Crystal; Symmetry; Case; Method; Remark; Result
Ga6P2AsSb3; P3m1, no. 156; +3.6% strain along [0001], no Poisson relaxation; LC-ωPBE; -; calculated min. direct gap 4.239 eV
PdAg5; R32, no. 155; -; r²SCAN; without LO-TO splitting; highest-frequency Γ mode without LO–TO splitting 174 1/cm
In3TiN4; Pm, no. 6; -; PET-OMAD-S (machine-learned potential); -; wavenumber of the lowest-lying optical phonon at the Brillouin zone centre (negative if imaginary) 74.98 1/cm
Al2NP; P3m1; +1% biaxial strain in the (0001) plane; r²SCAN; -; "energy difference ΔE with respect to the unstrained lattice 2.008 meV per atom; direction-averaged in-plane stress σip (positive for tension) 2.199 GPa"
Cd3PBrI2; Pm, no. 6; -1.5% axial strain in the [010] direction; PBEsol; -; V/N 34 Å³ per atom
Ag4Au2TaNbSe7S; Pm; -; HSE06; -; calculated energy gap 2.0 eV
Lu2NBi; P4/nmm, no. 129; -; PBEsol; -; bulk modulus B 82 GPa
Hf6N2O; P-31m, no. 162; -; r²SCAN; -; N(E) within ~0.2 eV of EF 0.508 states/eV per atom
OsMn2Si; Pmmm, no. 47; -; PET-OMat-S (machine-learned potential); -; wavenumber of the lowest-lying optical phonon at the Brillouin zone centre (negative if imaginary) 106.6 1/cm
SnAgSr; Imm2, no. 44; -; PBEsol; -; V/N 26 Å³ per atom
BiInO4; Cmmm, no. 65; +1.5% equibiaxial strain in (001); LDA; -; calculated energy gap 0.0 eV
CaS; P63/mmc; +0.5% uniaxial strain along [11-20]; MACE-MPA-0 (machine-learned potential); -; "energy difference ΔE with respect to the unstrained lattice 0.143 meV per atom; applied uniaxial stress (σ > 0 for tension) 0.388 GPa"